PBEsol gives orthorhombic intermetallic Fe5Al6 (Immm) ((010) plane strained biaxially by +1%) an electronic density of states near the Fermi level (within about 0.4 eV) of 0.916 states/eV per atom, a spin polarization P close to the Fermi level of -44.13 %, a largest local magnetic moment (spin contribution) of 1.743 μB, an energy relative to the unstrained structure of 2.009 meV/atom and a mean in-plane stress (negative in compression) of 2.236 GPa. LDA predicts that rhombohedral MnPtTe (manganese platinum telluride) (R3m) has an electronic density of states near the Fermi level (within about 0.4 eV) of 0.386 states/eV per atom and a largest local magnetic moment (spin contribution) of 3.870 μB. r²SCAN predicts that orthorhombic intermetallic UIrSn2 (Immm) has an electronic density of states near the Fermi level (within about 0.4 eV) of 0.707 states/eV per atom, a spin polarization P close to the Fermi level of 48.43 % and a largest local magnetic moment (spin contribution) of 2.696 μB. LDA gives trigonal ordered SnSSe0.75Te0.25 (P3m1) an electronic density of states near the Fermi level (within about 0.4 eV) of 0.203 states/eV per atom. HSE06 predicts that trigonal intermetallic CoPt2Ni9 (P-3m1) ((0001) plane strained biaxially by -1%) has an electronic density of states near the Fermi level (within about 0.4 eV) of 0.297 states/eV per atom, a spin polarization P close to the Fermi level of -37.37 % and a largest local magnetic moment (spin contribution) of 2.083 μB. LAK gives ScAg2O4 (I41/a) (remark: doubtful: the average over energy may be far from the value at the Fermi level itself, and can even change the other way) an electronic density of states near the Fermi level (within about 0.4 eV) of 0.507 states/eV per atom. PBEsol predicts that Mn5Sn6 (Immm) (remark: not the ground state) has an electronic density of states near the Fermi level (within about 0.4 eV) of 0.842 states/eV per atom, a spin polarization P close to the Fermi level of -24.82 % and a largest local magnetic moment (spin contribution) of 3.081 μB. r²SCAN gives trigonal In3B3N4P2 (P3m1) (keeping the Ga3B3N4P2 lattice) an electronic density of states near the Fermi level (within about 0.4 eV) of 0.125 states/eV per atom. r²SCAN gives monoclinic ordered Ga2.5Al0.5NAs2 (Cm) an electronic density of states near the Fermi level (within about 0.4 eV) of 0.025 states/eV per atom. rev-vdW-DF2 gives hexagonal W3VSe8 (tungsten vanadium selenide) (P-6m2) an electronic density of states near the Fermi level (within about 0.4 eV) of 0.205 states/eV per atom, a spin polarization P close to the Fermi level of -11.48 % and a largest local magnetic moment (spin contribution) of 0.828 μB. HSE06 predicts that tetragonal intermetallic USn3 (P4/mmm) ((110) plane strained biaxially by +1.5%) has an electronic density of states near the Fermi level (within about 0.4 eV) of 0.440 states/eV per atom. PBEsol gives orthorhombic Sr3Au6Zn3AlGa2 (F222) (-1.5% biaxial strain parallel to (010), zero out-of-plane strain) an electronic density of states near the Fermi level (within about 0.4 eV) of 0.452 states/eV per atom, an energy relative to the unstrained structure of 4.980 meV/atom and a mean in-plane stress (negative in compression) of -2.446 GPa. r²SCAN predicts that orthorhombic intermetallic Mn2Li5Ga (Pbam) (keeping the Mn2Ag5Ga lattice) has an electronic density of states near the Fermi level (within about 0.4 eV) of 0.428 states/eV per atom and a largest local magnetic moment (spin contribution) of 4.268 μB. rev-vdW-DF2 gives monoclinic molybdenum ditelluride an electronic density of states near the Fermi level (within about 0.4 eV) of 0.377 states/eV per atom. OFR2 gives rhombohedral intermetallic Mo6Pt7 (R-3m) an electronic density of states near the Fermi level (within about 0.4 eV) of 0.873 states/eV per atom. r²SCAN gives trigonal HfSi5C3Ge3 (P3m1) (remark: doubtful) an electronic density of states near the Fermi level (within about 0.4 eV) of 0.278 states/eV per atom. PBEsol predicts that monoclinic intermetallic MnNi10 (C2/m) has an electronic density of states near the Fermi level (within about 0.4 eV) of 1.438 states/eV per atom, a spin polarization P close to the Fermi level of -39.16 % and a largest local magnetic moment (spin contribution) of 3.029 μB. r²SCAN gives monoclinic TiSiGe (P2/c) ((010) plane strained biaxially by -1.5%) an electronic density of states near the Fermi level (within about 0.4 eV) of 0.349 states/eV per atom, an energy relative to the unstrained structure of 6.627 meV/atom and a mean in-plane stress (negative in compression) of -4.769 GPa. PBEsol predicts that Al3Ga3N3P2As (P1) has an electronic density of states near the Fermi level (within about 0.4 eV) of 0.044 states/eV per atom. BLYP gives cubic intermetallic MnZn12 (Im-3) an electronic density of states near the Fermi level (within about 0.4 eV) of 0.407 states/eV per atom, a spin polarization P close to the Fermi level of -10.72 % and a largest local magnetic moment (spin contribution) of 2.715 μB. r²SCAN gives tetragonal intermetallic Ti4RuFe3 (I4/mmm) (pressure: 8 GPa) (remark: doubtful: the average over energy may be far from the value at the Fermi level itself, and can even change the other way) an electronic density of states near the Fermi level (within about 0.4 eV) of 0.296 states/eV per atom. PBEsol predicts that orthorhombic ordered ZrNbAl0.5Ga0.5 (Imma) has an electronic density of states near the Fermi level (within about 0.4 eV) of 0.853 states/eV per atom and an energy relative to the ordered P4/nmm structure of 2.846 meV/atom. SOGGA predicts that orthorhombic intermetallic Pt2PbSn (Fdd2) has an electronic density of states near the Fermi level (within about 0.4 eV) of 0.412 states/eV per atom. TM predicts that tetragonal In5GaP2As4 (P4mm) has an electronic density of states near the Fermi level (within about 0.4 eV) of 0.475 states/eV per atom. r²SCAN predicts that CrAl12 (Im-3) has an electronic density of states near the Fermi level (within about 0.4 eV) of 0.370 states/eV per atom, an isotropic shear modulus μ (Hill approximation) of 62.26 GPa, a VRH Young's modulus of 153.5 GPa, a C11 of 174.0 GPa, a C12 of 56.80 GPa and a C44 of 64.83 GPa. mBEEF predicts that NpPd3 (Pm-3m) has an electronic density of states near the Fermi level (within about 0.4 eV) of 0.708 states/eV per atom and a largest local magnetic moment (spin contribution) of 3.339 μB. As measured, NpPd3 (Pm-3m) has an ordered moment of 2 μB (for Np, 4.2 K). TASK gives trigonal VTi2Si3C6 (P3m1) an electronic density of states near the Fermi level (within about 0.4 eV) of 0.263 states/eV per atom. r²SCAN predicts that Ba3Sr3Pb2SbGe3 (C2) has an electronic density of states near the Fermi level (within about 0.4 eV) of 0.491 states/eV per atom, an isotropic shear modulus μ (Hill approximation) of 20.79 GPa, a VRH Young's modulus of 51.27 GPa, a VRH Poisson's ratio of 0.233, a polycrystalline longitudinal sound velocity of 3.245 km/s and a speed of sound (shear waves, polycrystal) of 1.915 km/s. LDA+SOC gives tetragonal intermetallic HgFe (P4/mmm) (keeping the PtFe lattice) an electronic density of states near the Fermi level (within about 0.4 eV) of 1.753 states/eV per atom, a largest local magnetic moment (spin contribution) of 1.810 μB and a largest orbital moment magnitude on any atom of 0.029 μB. r²SCAN gives TaW3Se8 (P-6m2) an electronic density of states near the Fermi level (within about 0.4 eV) of 0.201 states/eV per atom. r²SCAN predicts that monoclinic intermetallic MnPt10 (C2/m) has an electronic density of states near the Fermi level (within about 0.4 eV) of 1.075 states/eV per atom, a spin polarization P close to the Fermi level of 8.00 % and a largest local magnetic moment (spin contribution) of 4.004 μB. r2SCAN-L gives Ge3Si2C (P3m1) an electronic density of states near the Fermi level (within about 0.4 eV) of 0.112 states/eV per atom.